Simulation summary

the study of a defect (r2SCAN+rVV10, against HSE06's band edges, with one trapped carrier's self-interaction removed) gives Cs on Ba's site in Ba2BS6 (space group P21/c) a dopant E_form (mid-gap Fermi level) of -0.03 eV.
the study of a defect (r2SCAN, against HSE06's band edges) predicts that the point defect Na_Mg in LiMg15Al2Te18 (space group P-1, triclinic) has a dopant E_form (mid-gap Fermi level) of 0.19 eV.